[mTASK] YHBrI [P63mc]: electron band mass = 1.56 m₀
[r²SCAN] Lu4Sc2IrO12 [P1] (remark: doubtful): electron band mass = 1.78 m₀